{"formula": "niobium chromium osmium boride Nb4CrOsB4", "sg": "P4/m", "xc": "DFT-HSE06", "C33 [GPa]": 470.5, "C44 [GPa]": 245.7, "Hill-averaged Poisson ratio": 0.222, "vL (polycrystal) [km s⁻¹]": 7.774, "transverse sound velocity vt of the polycrystalline aggregate [km s⁻¹]": 4.649, "Debye temperature derived from elastic moduli [K]": 678.9}
{"formula": "titanium tantalum indium carbide Ti3TaIn2C2", "sg": "P3m1", "xc": "DFT-HSE06", "C33 [GPa]": 285.7, "C44 [GPa]": 107.8, "Hill-averaged Poisson ratio": 0.207, "vL (polycrystal) [km s⁻¹]": 6.224, "transverse sound velocity vt of the polycrystalline aggregate [km s⁻¹]": 3.785, "Debye temperature derived from elastic moduli [K]": 505.7}
{"formula": "Co3Mo2Al", "sg": "P4/mmm", "xc": "DFT-HSE06", "C33 [GPa]": 426.8, "C44 [GPa]": 183.9, "Hill-averaged Poisson ratio": 0.245, "vL (polycrystal) [km s⁻¹]": 7.218, "transverse sound velocity vt of the polycrystalline aggregate [km s⁻¹]": 4.194, "Debye temperature derived from elastic moduli [K]": 605.5}
{"formula": "magnesium zirconium sulfide MgZrS2", "sg": "P6_3/mmc", "xc": "DFT-PBEsol", "C33 [GPa]": 212.1, "C44 [GPa]": 76.69, "Hill-averaged Poisson ratio": 0.239, "vL (polycrystal) [km s⁻¹]": 6.803, "transverse sound velocity vt of the polycrystalline aggregate [km s⁻¹]": 3.984, "Debye temperature derived from elastic moduli [K]": 508.8}
{"formula": "TiGeO4", "sg": "I-4", "case": "in the unit cell of SiGeO4", "xc": "DFT-PBEsol", "C33 [GPa]": 28.24, "C44 [GPa]": 2.17, "Hill-averaged Poisson ratio": 0.398, "vL (polycrystal) [km s⁻¹]": 2.982, "transverse sound velocity vt of the polycrystalline aggregate [km s⁻¹]": 1.227, "Debye temperature derived from elastic moduli [K]": 166.2}
{"formula": "Ir5Ag intermetallic", "sg": "P4/mmm", "xc": "DFT-r2SCAN", "C33 [GPa]": 384.1, "C44 [GPa]": 135.5, "Hill-averaged Poisson ratio": 0.281, "vL (polycrystal) [km s⁻¹]": 4.888, "transverse sound velocity vt of the polycrystalline aggregate [km s⁻¹]": 2.697, "Debye temperature derived from elastic moduli [K]": 364.6}
{"formula": "TiCo2Al5", "sg": "I4/mmm", "xc": "DFT-HSE06", "C33 [GPa]": 232.5, "C44 [GPa]": 113.7, "Hill-averaged Poisson ratio": 0.200, "vL (polycrystal) [km s⁻¹]": 7.814, "transverse sound velocity vt of the polycrystalline aggregate [km s⁻¹]": 4.787, "Debye temperature derived from elastic moduli [K]": 661.4}
{"formula": "Co4CdIn3 intermetallic", "sg": "P4/mmm", "case": "in the unit cell of Co4ZnIn3", "xc": "DFT-r2SCAN", "C33 [GPa]": 272.7, "C44 [GPa]": 117.6, "Hill-averaged Poisson ratio": 0.306, "vL (polycrystal) [km s⁻¹]": 5.437, "transverse sound velocity vt of the polycrystalline aggregate [km s⁻¹]": 2.874, "Debye temperature derived from elastic moduli [K]": 398.2}
{"formula": "Hg3Zn2S5", "sg": "I-4m2", "xc": "DFT-PBEsol", "C33 [GPa]": 86.63, "C44 [GPa]": 30.46, "median optical transition energy [eV]": 4.081, "Hill-averaged Poisson ratio": 0.356, "vL (polycrystal) [km s⁻¹]": 3.839, "transverse sound velocity vt of the polycrystalline aggregate [km s⁻¹]": 1.814}
{"formula": "niobium silicide Nb3Si2", "sg": "P4/mbm", "xc": "DFT-r2SCAN", "C33 [GPa]": 312.9, "C44 [GPa]": 137.8, "Hill-averaged Poisson ratio": 0.249, "vL (polycrystal) [km s⁻¹]": 7.236, "transverse sound velocity vt of the polycrystalline aggregate [km s⁻¹]": 4.185, "Debye temperature derived from elastic moduli [K]": 550.3}
{"formula": "yttrium platinum oxide Y2Pt2O5", "sg": "P4_2/m", "xc": "DFT-PBEsol", "C33 [GPa]": 318.5, "C44 [GPa]": 39.28, "Hill-averaged Poisson ratio": 0.357, "vL (polycrystal) [km s⁻¹]": 4.893, "transverse sound velocity vt of the polycrystalline aggregate [km s⁻¹]": 2.305, "Debye temperature derived from elastic moduli [K]": 333.9}
{"formula": "Pb4Zn2Se5Te", "sg": "P-3m1", "xc": "DFT-PBEsol", "C33 [GPa]": 91.33, "C44 [GPa]": 32.50, "Hill-averaged Poisson ratio": 0.331, "vL (polycrystal) [km s⁻¹]": 3.315, "transverse sound velocity vt of the polycrystalline aggregate [km s⁻¹]": 1.667, "Debye temperature derived from elastic moduli [K]": 189.0}